Task: estimate the r²SCAN+rVV10 result for Cs3Ra2SbBr4 in R-3m, no. 166.
Answer: net spin moment 0.00 μ_B/atom